PBEsol+D3(BJ) run on magnesium iodide (MgI2) (space group R-3m, #166), +3% biaxial strain in the (0001) plane finished: lowest zone-center optical phonon frequency (negative if imaginary) = 69.15 cm-1
vdW-DF-cx run on ordered Cd0.5Hg0.5Te (space group P3m1, #156) finished: atomic volume = 35 A^3/atom